* one P atom on free-standing monolayer h-BN with a single N vacancy, the relaxed defect's two sides differ, and one is called the upper: transition-state theory on HSE06-D3(BJ) on r²SCAN+rVV10 geometries (remark: not checked against measurements; only between two bound sites, not for getting free; leaving the opening costs more; rough, by a factor of ten or more; no tunnelling) log10 of the rate of crossing the barrier through the sheet in s⁻¹ (from where it lands from above, 25 °C) -24.3, log10 of the rate of crossing the barrier through the sheet in s⁻¹ (from where it lands from above, 400 °C) -3.7
* free pair of neutral barium and platinum atoms, lowest state found, impact parameter b = 0, vs. Ecm: scalar-relativistic MP2 (remark: not checked against measurements; lacks spin-orbit coupling, which matters here) distance of closest approach (at 1 eV) 1.848 Å, distance of closest approach (at 3 eV) 1.797 Å, distance of closest approach (at 10 eV) 1.678 Å, distance of closest approach (at 30 eV) 1.502 Å, distance of closest approach (at 100 eV) 1.260 Å
* a-GaZnO (Ga:Zn = 1:5), O vacancy (charge +1; the missing O was bonded to 1 Ga and 2 Zn; nearest metals Ga at 1.8 Å, Zn at 1.9 Å, Zn at 2.6 Å, Zn at 2.8 Å and Zn at 2.9 Å): HSE06 on r²SCAN geometries (remark: not checked against measurements; a learned potential made the glass; this form is never the stable one in HSE06) standard deviation of the whole ESR pattern from In, Ga and H hyperfine splittings 70.5 mT, standard deviation of the whole ESR pattern from In, Ga and H hyperfine splittings (without the nucleus that adds most) 0.8 mT, participation ratio of the spin (as a share of a cell of about 150 atoms) 0.040
* splitting of C2H6* into 2 CH3* on the silicon-terminated (210) plane of TiSi (b the shortest axis, a the longest): rev-vdW-DF2 C-C distance in the transition state (breaking bond) 2.02 Å, magnitude of the transition state's imaginary frequency (rigid slab) 405 cm-1, net Bader charge on the adsorbate in the transition state -0.49 e, zero-point correction to the forward barrier -0.15 eV
* aqueous conversion of [Cu(C2H4N4)(H2O)5]²⁺ (octahedral, doublet, ligand bound by 1 ring N, protonated at ring N) to [Cu(C2H4N4)(H2O)4]²⁺ (square pyramidal, doublet, ligand bound by 1 ring N, protonated at ring N), balanced by liquid water; ligand, in any protonation state: 3-amino-1,2,4-triazole: LC-ωPBE-D3(BJ)/SMD//B3LYP-D4 with no outer waters (remark: not checked against measurements) standard Gibbs energy change at 25 °C 2.7 kJ/mol
* amorphous InGaZnO4, Zn atom (bonded to 5 O; to 4 O without the defect; 3.97 Å from the defect) at an O vacancy (charge +2; the missing O was bonded to 3 In; nearest metals In at 2.1 Å, In at 2.2 Å, In at 2.2 Å, Zn at 3.0 Å and In at 3.2 Å): DFT-r2SCAN (remark: such values missed their lab check; a learned potential made the glass) quadrupole coupling C_Q of ⁶⁷Zn -16.0 MHz, field-gradient asymmetry η 0.62
* Na2PdH2 (space group I4/mmm), geometry optimized at the r²SCAN level: r²SCAN with spin–orbit coupling mean Fermi velocity 5.12 ×10⁵ m/s
* strontium- and germanium-codoped wurtzite GaN, with 25% and 25% of cation sites occupied, respectively, 0 GPa, Ga24Sr12Ge12N48 quasirandom supercell, single configuration: r²SCAN+rVV10 (remark: the gap is narrow, which makes responses unsure) mean Born effective charge of N (perpendicular to c) -2.75 e, mean Born effective charge of N (along c) -2.79 e